Computed values

crystal; space group; system; theory; computed energy band gap [eV]
MgCdTe2; R3m; +0.75% biaxial strain in the (0001) plane; HSE06; 2.1